First-principles data

With PET-MAD-S 1.6 (machine-learned potential), we obtain for SrAgZnAl$_{2}$ (Imm2) an isotropic shear modulus μ (Hill approximation) of 28.49 GPa, a Hill Young's modulus E$_{H}$ of 72.89 GPa, a ν$_{VRH}$ of 0.279, an isotropic aggregate V$_{P}$ of 4.359 km/s, a S-wave velocity of the polycrystalline material of 2.413 km/s and a Debye characteristic temperature from elastic data of 288.4 K. Calculations on Ta4WMo (Amm2) with PET-OMat-S (machine-learned potential) yield an isotropic shear modulus μ (Hill approximation) of 55.01 GPa, a Hill Young's modulus E$_{H}$ of 151.9 GPa, a highest zone-center phonon frequency of the computed cell of 202.5 cm-1, a ΔE$_{mix}$ vs. Cmmm W$_{5}$Mo and Cmmm Ta$_{5}$Mo of -58.07 meV atom⁻¹, a ν$_{VRH}$ of 0.380 and an isotropic aggregate V$_{P}$ of 4.224 km/s. With DFT-PBEsol, we obtain for Ba$_{2}$SrNSb (P4/mmm) an isotropic shear modulus μ (Hill approximation) of 30.30 GPa, a Hill Young's modulus E$_{H}$ of 73.79 GPa, an elastic constant C$_{11}$ of 82.24 GPa, an elastic constant C$_{12}$ of 22.43 GPa, an elastic constant C$_{13}$ of 22.52 GPa and an elastic constant C$_{33}$ of 92.83 GPa. With PET-MAD-S 1.6 (machine-learned potential), we obtain for Li4Rb2PSb (Pmm2, No. 25) an isotropic shear modulus μ (Hill approximation) of 11.96 GPa, a Hill Young's modulus E$_{H}$ of 29.48 GPa, a ν$_{VRH}$ of 0.232, an isotropic aggregate V$_{P}$ of 3.531 km/s, a S-wave velocity of the polycrystalline material of 2.085 km/s and a Debye characteristic temperature from elastic data of 230.7 K. With DFT (LDA), we obtain for RaSnO$_{3}$ (Pm$\bar{3}$m) an isotropic shear modulus μ (Hill approximation) of 101.6 GPa, a Hill Young's modulus E$_{H}$ of 252.2 GPa, an elastic constant C$_{11}$ of 295.2 GPa, an elastic constant C$_{12}$ of 95.92 GPa and an elastic constant C$_{44}$ of 102.9 GPa. With DFT-HSE06, we obtain for Ru$_{5}$Ir (P$\bar{6}$2m) an isotropic shear modulus μ (Hill approximation) of 225.6 GPa, a Hill Young's modulus E$_{H}$ of 563.8 GPa, an elastic constant C$_{11}$ of 667.2 GPa, an elastic constant C$_{12}$ of 227.1 GPa, an elastic constant C$_{13}$ of 209.5 GPa and an elastic constant C$_{33}$ of 755.4 GPa. Calculations on CaMgLaAg (F$\bar{4}$3m) with PET-MAD-S 1.6 (machine-learned potential) yield an isotropic shear modulus μ (Hill approximation) of 18.77 GPa, a Hill Young's modulus E$_{H}$ of 48.22 GPa, an elastic constant C$_{11}$ of 52.38 GPa, an elastic constant C$_{12}$ of 29.81 GPa, an elastic constant C$_{44}$ of 26.38 GPa and a ν$_{VRH}$ of 0.285. Calculations on Nb3VC2N2 (R-3m) with PET-OMat-S (machine-learned potential) yield an isotropic shear modulus μ (Hill approximation) of 145.1 GPa, a Hill Young's modulus E$_{H}$ of 372.2 GPa, an elastic constant C$_{11}$ of 470.7 GPa, an elastic constant C$_{12}$ of 185.4 GPa, an elastic constant C$_{13}$ of 207.6 GPa and an elastic constant C$_{33}$ of 427.1 GPa. Calculations on Hf$_{2}$Ti$_{2}$CN$_{3}$ (Cmmm) with MACE-MPA-0 (machine-learned potential) yield an isotropic shear modulus μ (Hill approximation) of 171.2 GPa, a Hill Young's modulus E$_{H}$ of 424.8 GPa, a ν$_{VRH}$ of 0.240, an isotropic aggregate V$_{P}$ of 7.202 km/s, a S-wave velocity of the polycrystalline material of 4.210 km/s and a Debye characteristic temperature from elastic data of 627.2 K. With rVV10, we obtain for Na2RuI6 (R-3) an isotropic shear modulus μ (Hill approximation) of 7.57 GPa, a Hill Young's modulus E$_{H}$ of 20.02 GPa, an elastic constant C$_{11}$ of 29.66 GPa, an elastic constant C$_{12}$ of 14.45 GPa, an elastic constant C$_{13}$ of 13.28 GPa and an elastic constant C$_{33}$ of 27.90 GPa. Calculations on BaZnSn (C2/m) with PET-OMat-S (machine-learned potential) yield an isotropic shear modulus μ (Hill approximation) of 21.52 GPa, a Hill Young's modulus E$_{H}$ of 51.77 GPa, a ν$_{VRH}$ of 0.203, an isotropic aggregate V$_{P}$ of 3.121 km/s, a S-wave velocity of the polycrystalline material of 1.905 km/s and a Debye characteristic temperature from elastic data of 201.6 K. Calculations on CaTlAlS$_{4}$ (Cmcm) with PET-MAD-S 1.6 (machine-learned potential) yield an isotropic shear modulus μ (Hill approximation) of 18.21 GPa, a Hill Young's modulus E$_{H}$ of 49.06 GPa, a ν$_{VRH}$ of 0.347, an isotropic aggregate V$_{P}$ of 4.492 km/s, a S-wave velocity of the polycrystalline material of 2.173 km/s and a Debye characteristic temperature from elastic data of 250.1 K. Calculations on TiNiGe (Pnma) with PET-OMAD-S (machine-learned potential) yield an isotropic shear modulus μ (Hill approximation) of 85.46 GPa, a Hill Young's modulus E$_{H}$ of 217.8 GPa, a ν$_{VRH}$ of 0.274, an isotropic aggregate V$_{P}$ of 6.114 km/s, a S-wave velocity of the polycrystalline material of 3.409 km/s and a Debye characteristic temperature from elastic data of 474.7 K. Calculations on CsAuS (Cmcm) with DFT-r2SCAN yield an isotropic shear modulus μ (Hill approximation) of 6.74 GPa, a Hill Young's modulus E$_{H}$ of 17.69 GPa, a ν$_{VRH}$ of 0.311, an isotropic aggregate V$_{P}$ of 2.045 km/s and a S-wave velocity of the polycrystalline material of 1.070 km/s. Calculations on ordered Al$_{0.5}$In$_{0.5}$P$_{0.25}$As$_{0.25}$Sb$_{0.5}$ (Fmm2) with MACE-MPA-0 (machine-learned potential) yield an isotropic shear modulus μ (Hill approximation) of 24.30 GPa, a Hill Young's modulus E$_{H}$ of 63.67 GPa, a highest zone-center phonon frequency of the computed cell of 360.6 cm-1, a ΔE$_{mix}$ vs. I$\bar{4}$2m In$_{4}$PAsSb$_{2}$ and I$\bar{4}$2m Al$_{4}$PAsSb$_{2}$ of 4.320 meV atom⁻¹, a ν$_{VRH}$ of 0.310 and a Vickers hardness predicted by an empirical model of 3.670 GPa. Calculations on Ag$_{2}$AuCu (P4/mmm) with EAM (force field) yield an isotropic shear modulus μ (Hill approximation) of 37.95 GPa, a Hill Young's modulus E$_{H}$ of 103.9 GPa, an elastic constant C$_{11}$ of 195.8 GPa, an elastic constant C$_{12}$ of 87.45 GPa, an elastic constant C$_{13}$ of 119.2 GPa and an elastic constant C$_{33}$ of 151.6 GPa.